First-principles data

We ran r2SCAN meta-GGA on Mo4RuAlN2 (P-6m2) and found that its mean atomic volume is 12.5 Å3/atom.
When ordered BaLaAgSe0.5S2.5 (Cm) is calculated with SevenNet-0 (machine-learned potential), the heat of formation is -1.65 eV atom⁻¹.